First-principles data

FeGa$_{2}$Se$_{4}$ [No. 82] / r2SCAN meta-GGA / mean spins with what they induce (Fe): 4 μB
kröhnkite-type Na$_{2}$Mn(SO$_{4}$)$_{2}$·2H$_{2}$O / r2SCAN+U / mean spins with what they induce (Mn): 5 μB
MnGaCl$_{5}$ [No. 15] / r2SCAN+U+rVV10 / mean spins with what they induce (Mn): 5 μB
Rb$_{2}$IrBr$_{2}$Cl$_{4}$ [No. 139] / r2SCAN meta-GGA / mean spins with what they induce (Ir): 0.99 μB
FeP$_{3}$O$_{11}$ [No. 15] / r2SCAN+U / mean spins with what they induce (Fe): 5 μB
vanadium digermanide [No. 180] / r2SCAN meta-GGA / mean spins with what they induce (V): 0.39 μB
Rb$_{4}$NaF$_{6}$ [No. 167] / r2SCAN meta-GGA / mean spins with what they induce (F): 0.17 μB
Gd$_{2}$ZnPo$_{2}$O$_{6}$(SO$_{4}$)$_{2}$ [No. 2] / r2SCAN meta-GGA / mean spins with what they induce (Gd): 7 μB
AgNiF$_{3}$ [No. 167] / r2SCAN+U / mean spins with what they induce (Ni): 2 μB
CoP [Pnma] / r2SCAN meta-GGA / mean spins with what they induce (Co): 0.29 μB
TiVRu$_{2}$ [No. 225] / r2SCAN meta-GGA / mean spins with what they induce (V): 0.61 μB
MnF4 [P21/c] / r2SCAN+U+rVV10 / mean spins with what they induce (Mn): 3 μB
C9H4FeN2O4 [P21/c] / r2SCAN+rVV10 / mean spins with what they induce (Fe): 4 μB
FeTiTaO$_{6}$ [No. 102] / r2SCAN+U / mean spins with what they induce (Fe): 5 μB
SrCaMnTe$_{3}$ [No. 63] / r2SCAN meta-GGA / mean spins with what they induce (Mn): 4.91 μB
VGa [No. 123] / r2SCAN meta-GGA (remark: With all its spins parallel, the crystal lies 93 meV per spin above this order in r2SCAN, which is far less than in the model. So its spins don't follow the model, and none of these values can be relied on) / mean spins with what they induce (V): 1.82 μB
Tl$_{2}$TcBr$_{2}$Cl$_{4}$ [No. 139] / r2SCAN+rVV10 / mean spins with what they induce (Tc): 3 μB
1T-Gd$_{2}$CCl$_{2}$ / r2SCAN+rVV10 / mean spins with what they induce (Gd): 7 μB
Ti$_{2}$RhPd [No. 123] / r2SCAN meta-GGA / mean spins with what they induce (Ti): 0.60 μB
SrCo(PO$_{4}$)$_{2}$ [No. 12] / r2SCAN+U / mean spins with what they induce (Co): 1 μB
FeSi2 [Fm-3m] / r2SCAN meta-GGA / mean spins with what they induce (Fe): 0.97 μB
CsMnSbCl$_{6}$ [No. 149] / r2SCAN+U+rVV10 / mean spins with what they induce (Mn): 5 μB
NbVMoFe [No. 216] / r2SCAN meta-GGA / mean spins with what they induce (V): 0.81 μB / mean spins with what they induce (Fe): 1.63 μB
Na$_{2}$TcF$_{7}$ [No. 15] / r2SCAN meta-GGA / mean spins with what they induce (Tc): 2 μB
Fr$_{3}$Ru$_{2}$O$_{8}$ [No. 166] / r2SCAN meta-GGA / mean spins with what they induce (Ru): 1.49 μB
MnTiSnO$_{6}$ [No. 102] / r2SCAN+U / mean spins with what they induce (Mn): 3 μB
CaHfIrO6 [P-31c] / r2SCAN meta-GGA / mean spins with what they induce (Ir): 2.86 μB
VCoNi$_{2}$ [No. 119] / r2SCAN meta-GGA / mean spins with what they induce (V): 0.68 μB / mean spins with what they induce (Co): 1.38 μB
double perovskite barium magnesium rhenium oxide / r2SCAN meta-GGA / mean spins with what they induce (Re): 0.99 μB
LaCo$_{2}$Al$_{3}$ [No. 63] / r2SCAN meta-GGA / mean spins with what they induce (Co): 1.08 μB
K$_{3}$GdAs$_{2}$S$_{8}$ [No. 15] / r2SCAN+rVV10 / mean spins with what they induce (Gd): 7 μB
BaCoF$_{5}$ [No. 19] / r2SCAN+U / mean spins with what they induce (Co): 4 μB